According to TPSSh, trigonal AgScSe2 (P3m1) has a calculated band gap of 1.84 eV. At the HSE06 level, orthorhombic AgAl (Cmcm) (in the AgSn lattice) (remark: doubtful: it relaxed to a cell whose proportions differ from the given one's by over 8%) shows a calculated band gap of 0.00 eV.